{"formula": "amorphous Si3N4 film surface with NH2 and NH site densities of 4.3 and 4.3 nm⁻², respectively", "case": "HfCl4 adsorbed on a full inhibitor layer of butanoic acid (bound by nPrCOOH + NH2* → C4H7O2* + NH3; 4.3 per nm²), 1.16 nm² periodic slab, gas held at 10 Pa", "xc": "transition-state theory on HSE06-D3(BJ)//r²SCAN+rVV10", "remark": "not checked against measurements; one patch of a glass that a learned potential made; the slab has a lower form; with estimated vibrations", "log10 of the equilibrium fractional coverage of the molecular (non-dissociated) precursor state at 250 °C, ignoring its reactions": -1.9}
{"formula": "aqueous species Ce(HSO4)(H2O)7²⁺", "case": "square antiprismatic, doublet, ligand bound by 1 sulfuryl O, protonated at sulfuryl O; ligand, in any protonation state: sulfate", "xc": "B3LYP-D4/C-PCM with no outer waters", "d(O–H) of the most positively charged hydrogen [angstrom]": 0.972, "ZPVE [kJ mol⁻¹]": 515.4, "number of atoms directly bonded to the cerium atom": 8}
{"formula": "bare Mo(110)", "case": "full inhibitor layer of C6H6 (bound by C6H6 → C6H5* + ½ H2), 1.54 nm² cell, 2.6 molecules per nm²", "xc": "RPBE//r²SCAN+rVV10", "remark": "r2SCAN+rVV10 missed its lab check on layers' densities and losses", "reaction energy per molecule, averaged over the layer [eV]": 0.04, "reaction energy of putting back the most weakly held molecule [eV]": 0.31}
{"formula": "product complex of the gas-phase protolysis Ru(EtCp)2 + CH3OH → Ru(CH3O)(EtCp) + EtCpH", "case": "singlet; EtCpH: 1-ethylcyclopentadiene", "xc": "PBE0-D3(BJ)//ωB97X-D3(BJ)", "remark": "not checked against measurements", "H_rel (298 K, separated reactants as zero) [kJ mol⁻¹]": 125.8}